crystal	case	theory	remark	result
SiO2 in a low-density amorphous state	one HF molecule, lowest-energy interstitial site of one cell, centre 2.7 Å from the nearest pristine host atom, shortest contact with the host H···O 1.76 Å, static configuration	r²SCAN+rVV10	the glass is a bond-switching model	net AIM charge on the molecule -0.04 e; guest molecule bond length 0.947 Å; max. glass-atom displacement 0.05 Å; ΔE_strain of the amorphous host 0.05 eV
non-crystalline SiOCN with 11 atom % H (represented by Si40O40N18C10H14)	one triplet O2 molecule, at one cell's bottleneck, in a ring of 9 Si, 2 C, 4 N and 3 O atoms, centred 1.97 Å from the nearest atom of the undisturbed glass, closest contact O to H 2.37 Å, at the transition state	r²SCAN+rVV10	the glass is a bond-switching model; the search can miss sites where the gas takes an electron or reacts	net AIM charge on the molecule -0.08 e; retained fraction of the free molecule's spin moment, m/m_free 0.97; guest molecule bond length 1.231 Å; max. glass-atom displacement 1.19 Å; ΔE_strain of the amorphous host 0.34 eV
carbon-doped oxide (SiCOH) with two CH3 for every three Si (amorphous Si27C18O45H54 model)	one HCl molecule, saddle-point configuration at the limiting constriction of one cell, centered 1.82 Å from the nearest atom of the unperturbed glass matrix, minimum contact distance 2.24 Å (H to H)	r²SCAN+rVV10	the glass is a bond-switching model; a lower path may be missing	net AIM charge on the molecule 0.00 e; guest molecule bond length 1.284 Å; max. glass-atom displacement 1.28 Å; ΔE_strain of the amorphous host 0.26 eV
hydrogenated amorphous silicon carbonitride (SiCN:H) with 21% H (modelled as Si46N32C26H28)	one NH3 molecule, at one cell's bottleneck, in a ring of 9 Si, 4 C and 5 N atoms, centred 1.39 Å from the nearest atom of the undisturbed glass, closest contact H to H 1.69 Å, at the transition state	r²SCAN+rVV10	the glass is a bond-switching model; for the intact gas, which may also react with the glass	net AIM charge on the molecule -0.01 e; longest molecular bond length 1.022 Å; max. glass-atom displacement 1.02 Å; ΔE_strain of the amorphous host 1.08 eV